| Crystal | System | Functional | Remark | Shortest Ru–Ru bond [Å] | max. Ru-Ru bond distance [Å] | Distance from surface Ru to the bonded Br atom of the adsorbate [Å] |
|---|---|---|---|---|---|---|
| Ru(0001) with one hcp-bound O atom per four top-layer Ru atoms (2×2 periodicity) | surface Ru atom (bonded to 9 Ru, and to Br of the adsorbate; 1.2 Å below the adsorbate-free surface's top heavy atom; one of 3 alike) beside intact adsorbed SiBr4, θ = 0.99 nm⁻² | r²SCAN+rVV10 | at best metastable, as a reacted form is lower | 2.59 | 2.74 | 2.78 |